compound	symmetry	case	method	remark	result
ScHfP2	R-3m	(11-20) surface, 12.9 Å film	r2SCAN	-	mean nearest-neighbor separation 2.575 Å; film thickness (nucleus to nucleus) 11.39 Å; shortest nearest-neighbor distance 2.458 Å
monoclinic Mg$_2$Cd$_2$S$_3$Se(010) slab	Cm	8.2 Å slab	HSE06	-	mean nearest-neighbor separation 2.444 Å; film thickness (nucleus to nucleus) 6.990 Å; shortest nearest-neighbor distance 2.364 Å
rhombohedral Sr$_2$SeBr$_2$	R$\bar{3}$m	2D form, layer count 1	HSE06+D3	-	mean nearest-neighbor separation 3.062 Å; z$_{max}$ − z$_{min}$ of the atomic positions 6.788 Å; cell length a 4.481 Å
tetragonal BaSrBiF$_2$(100) slab	I4mm	6.2 Å slab	PBEsol	-	mean nearest-neighbor separation 2.578 Å; film thickness (nucleus to nucleus) 4.390 Å; shortest nearest-neighbor distance 2.326 Å
monoclinic Zr$_2$Ti$_3$RuN$_6$(010) slab	C2/m	13.8 Å slab	r2SCAN	-	mean nearest-neighbor separation 2.102 Å; film thickness (nucleus to nucleus) 12.22 Å; shortest nearest-neighbor distance 1.971 Å
Ti3WIr2	-	(110) film, about 9 Å thick ({110} on the underlying cubic axes), with Co for the outermost Ir	PBEsol	-	mean nearest-neighbor separation 2.518 Å; z$_{max}$ − z$_{min}$ of the atomic positions 6.466 Å; nearest-neighbour separation between a substitutional atom and the host film 2.337 Å
tetragonal CaCoNiSi$_2$(100) slab	I$\bar{4}$m2	7.7 Å slab	r2SCAN	doubtful: the cells may differ in a second way, such as a distortion that only some of them made, so their differences needn't come from the stated change	mean nearest-neighbor separation 2.329 Å; film thickness (nucleus to nucleus) 6.333 Å; shortest nearest-neighbor distance 2.149 Å
monoclinic BaO$_4$(100) slab	C2/c	4.9 Å slab	r2SCAN	doubtful	mean nearest-neighbor separation 1.591 Å; shortest nearest-neighbor distance 1.285 Å
hexagonal Ti$_2$CSb(10$\bar{1}$0) slab	P6$_3$/mmc	13.9 Å slab	r2SCAN	-	mean nearest-neighbor separation 2.293 Å; film thickness (nucleus to nucleus) 13.30 Å; shortest nearest-neighbor distance 2.023 Å
rhombohedral Cd$_3$ZnSTe$_3$(11$\bar{2}$0) slab	R3m	4.4 Å slab	HSE06	-	mean nearest-neighbor separation 2.587 Å; film thickness (nucleus to nucleus) 2.977 Å; shortest nearest-neighbor distance 2.464 Å
rhombohedral Ba$_2$MgAu$_6$Si(11$\bar{2}$0) slab	R$\bar{3}$m	6.7 Å slab	r2SCAN	-	mean nearest-neighbor separation 2.640 Å; film thickness (nucleus to nucleus) 6.520 Å; shortest nearest-neighbor distance 2.443 Å
orthorhombic WRh(100) slab	Pmma	11.0 Å slab	r2SCAN	-	mean nearest-neighbor separation 2.650 Å; film thickness (nucleus to nucleus) 8.848 Å; shortest nearest-neighbor distance 2.618 Å
Y6Sb5Se	C2/m	(010) surface, 6.4 Å film	r2SCAN	-	mean nearest-neighbor separation 2.981 Å; film thickness (nucleus to nucleus) 4.624 Å; shortest nearest-neighbor distance 2.863 Å
RuCuZn2	R-3m	(10-10) surface, 7.7 Å film	r2SCAN	-	mean nearest-neighbor separation 2.518 Å; film thickness (nucleus to nucleus) 6.965 Å; shortest nearest-neighbor distance 2.442 Å
hexagonal Ta$_2$Ni$_3$Al(10$\bar{1}$0) slab	P6$_3$/mmc	4.2 Å slab	r2SCAN	-	mean nearest-neighbor separation 2.420 Å; film thickness (nucleus to nucleus) 2.859 Å; shortest nearest-neighbor distance 2.331 Å
trigonal InGaTe(11$\bar{2}$0) slab	P3m1	4.2 Å slab	r2SCAN	-	mean nearest-neighbor separation 2.768 Å; film thickness (nucleus to nucleus) 2.323 Å; shortest nearest-neighbor distance 2.725 Å
monoclinic HfSnSe$_2$Te$_2$(100) slab	C2/m	12.4 Å slab	PBEsol	-	mean nearest-neighbor separation 2.772 Å; film thickness (nucleus to nucleus) 10.00 Å; shortest nearest-neighbor distance 2.652 Å
cubic CaAuBi(110) slab	-	4.8 Å slab	r2SCAN	-	mean nearest-neighbor separation 2.839 Å; film thickness (nucleus to nucleus) 2.541 Å; shortest nearest-neighbor distance 2.800 Å
rhombohedral Ta$_7$Mo(11$\bar{2}$0) slab	R$\bar{3}$m	4.6 Å slab	r2SCAN	-	mean nearest-neighbor separation 2.638 Å; film thickness (nucleus to nucleus) 2.235 Å; shortest nearest-neighbor distance 2.561 Å
tetragonal Sc$_2$CoAl$_4$Ge$_2$(100) slab	I4/mmm	6.0 Å slab	r2SCAN	-	mean nearest-neighbor separation 2.528 Å; film thickness (nucleus to nucleus) 4.263 Å; shortest nearest-neighbor distance 2.338 Å
tetragonal La$_5$In$_3$(101) slab	I4/mcm	8.3 Å slab	r2SCAN	-	mean nearest-neighbor separation 3.256 Å; film thickness (nucleus to nucleus) 6.575 Å; shortest nearest-neighbor distance 3.027 Å
monoclinic Mg$_2$Si$_3$O$_8$(110) slab	C2/m	14.2 Å slab	HSE06	-	mean nearest-neighbor separation 1.748 Å; film thickness (nucleus to nucleus) 13.85 Å; shortest nearest-neighbor distance 1.563 Å
hexagonal ScZrSnC(11$\bar{2}$0) slab	P$\bar{6}$m2	8.3 Å slab	r2SCAN	-	mean nearest-neighbor separation 2.407 Å; film thickness (nucleus to nucleus) 6.654 Å; shortest nearest-neighbor distance 2.126 Å
orthorhombic Ba$_2$CuO$_3$(100) slab	Immm	5.6 Å slab	r2SCAN	-	mean nearest-neighbor separation 2.120 Å; film thickness (nucleus to nucleus) 3.876 Å; shortest nearest-neighbor distance 1.966 Å
monoclinic ordered Mg$_{0.5}$Cd$_{0.5}$Te(010) slab	C2/m	4.2 Å slab	r2SCAN	-	mean nearest-neighbor separation 2.736 Å; film thickness (nucleus to nucleus) 2.748 Å; shortest nearest-neighbor distance 2.723 Å
tetragonal Ta$_3$VW$_2$(110) slab	P4/mmm	4.5 Å slab	r2SCAN	-	mean nearest-neighbor separation 2.595 Å; film thickness (nucleus to nucleus) 2.166 Å; shortest nearest-neighbor distance 2.541 Å
SrMg2PtGa	I4mm	(100) surface, 6.6 Å film	r2SCAN	-	mean nearest-neighbor separation 2.703 Å; film thickness (nucleus to nucleus) 4.657 Å; shortest nearest-neighbor distance 2.443 Å
trigonal TaNbCN(11$\bar{2}$0) slab	P3m1	4.5 Å slab	r2SCAN	-	mean nearest-neighbor separation 2.098 Å; film thickness (nucleus to nucleus) 2.801 Å; shortest nearest-neighbor distance 2.025 Å
Ti2Ru3Ga	P-3m1	(10-10) surface, 11.1 Å film	r2SCAN	-	mean nearest-neighbor separation 2.554 Å; film thickness (nucleus to nucleus) 9.800 Å; shortest nearest-neighbor distance 2.503 Å
tetragonal TiNb$_2$Mo$_3$(110) slab	P4/mmm	4.5 Å slab	r2SCAN	-	mean nearest-neighbor separation 2.604 Å; film thickness (nucleus to nucleus) 2.138 Å; shortest nearest-neighbor distance 2.585 Å
hcp ruthenium(10$\bar{1}$1) slab	P6$_3$/mmc	8.2 Å slab	r2SCAN	-	mean nearest-neighbor separation 2.556 Å; film thickness (nucleus to nucleus) 6.282 Å; shortest nearest-neighbor distance 2.512 Å
monoclinic HfZr$_5$N$_5$(100) slab	C2/m	9.6 Å slab	r2SCAN	-	mean nearest-neighbor separation 2.192 Å; film thickness (nucleus to nucleus) 8.158 Å; shortest nearest-neighbor distance 2.116 Å